First-principles data

At the r2SCAN level, InRhCoSc (F4̄3m) shows a maximum magnetic moment on an individual atom of 1.39 Bohr magnetons, a magnetisation μ_0M of 0.00 T, a magnitude of the spin polarization at the Fermi level of 0.00 % and an energy gain of the FM state over the most stable alternative spin configuration of -72.5 meV per magnetic atom.
At the r2SCAN level, In₂Ca₈O₁₁ (C2/m) shows a density of 4.28 g/cm^3, an energy above the convex hull of competing phases of 26 meV/atom and a cohesive energy per atom of 5.39 eV/atom.
According to the study of adsorption in HSE06 (starting from r2SCAN's structures), a (010)-oriented surface of Lu₂S₃ (Fddd) has a hybrid-DFT (HSE06) adsorption energy for *S of 0.19 eV.
According to optB86b-vdW, a (201̄)-oriented surface of BiTeSe₄ (P2/m) has a surface energy of 0.3 J m⁻².
According to r2SCAN, NbTi₃N₄ (I4/mmm) has a total magnetic moment per atom of 0.0 μ_B/atom.
At the r2SCAN, from the Fermi surface level, Al₄Ru₃Ni (P4/mmm) shows an average Drude plasma frequency of 4.98 eV.
At the r2SCAN level, Co2NiN (C2221) shows a total magnetic moment per atom of 0.0 μ_B/atom.
At the r2SCAN level, HgCo₂As₂ (I4/mmm) (face: (0 0 1)) shows an elongation of the equilibrium crystal habit of 1.
At the r2SCAN level, V₆NaS₈ (P2) shows a total magnetic moment per atom of 0.0 μ_B/atom.
At the r2SCAN level, a neutral Ag vacancy in Sr2AgP (R-3m) (remark: unsure) shows a net moment change per monovacancy (ΔM_vac) of 0.00 Bohr magnetons.
According to r2SCAN, Ti₁₀Si₅Te₂ (Ccce) has a total magnetic moment per atom of 0.0 μ_B/atom.
In experiments on W2B (I4/mcm), the density is 17.09 g/cm³. At the r2SCAN level, W₂B (Fddd) shows a density of 17.08 g/cm^3, an energy above the convex hull of competing phases of 11 meV/atom, a cohesive energy per atom of 7.63 eV/atom and an electronic DOS g(E_F) of 0.48 per eV per atom.
According to r2SCAN+U, VTiO₄ (C2/m) has a ΔG_OH* of 0.57 eV, an O₂ evolution overvoltage of 0.97 V, a ΔG(OH* → O*) of 1.21 eV and an abs(ΔG_O* − ΔG_OH* − 1.6 eV) of 0.39 eV.
At the r2SCAN+rVV10 level, monoclinic BaCO3 (P21/m) shows a total magnetic moment per atom of 0.0 μ_B/atom.
According to r2SCAN, NiTaAs₂ (Pnma) has a ΔE_f of -0.3 eV/atom.
According to r2SCAN+U, Mn₈BeCa₇Te₈O₄₈ (P1) (remark: the magnetic order is undecided) has a total magnetic moment per atom of 0.0 μ_B/atom.
According to PBEsol, GaNiMg (P4/nmm) has an incompressibility of 74 GPa.
At the r2SCAN+rVV10 level, Co₂Sb₃As₃ (R3̄) shows a G-modulus of 79 GPa and a Young's modulus of 192 GPa.
According to r2SCAN, a (303̄1)-oriented surface of SnCa₃O (P6₃/mmc) (remark: perhaps lowered by a distortion) has a surface energy of 0.9 J m⁻².
According to r2SCAN, Bi24O32(BO4)(BO3) (R3) has a total magnetic moment per atom of 0.0 μ_B/atom.
At the HSE06 level, TaMnSr₂O₆ (I4/m) shows a theoretical band-gap energy of 2.5 eV.
At the r2SCAN level, Ti₂TaNb₂O₁₉P₃ (P2/c) shows a G-modulus of 75 GPa and a Young's modulus of 187 GPa.
According to r2SCAN+rVV10, CdCl₂ (R3̄m) has an energy of the next band above the CBM at the same k-point, relative to the CBM of 2.61 eV, a smallest energy separation to the next band among states near the valence band maximum of 0.00 eV, an effective hole mass m_h* along the direction of smallest mass of 1.05 m0, a largest principal effective mass of holes of 2.46 m0, an energy separation between the VBM and the opposite-spin valence band edge of 0.00 eV and an energy separation between the highest and second-highest valence bands at the VBM k-point of 0.09 eV.
At the r2SCAN level, a (012̄)-oriented surface of Ni₇CoSi₈ (P1̄) (no spin) shows a surface energy of 2.0 J m⁻².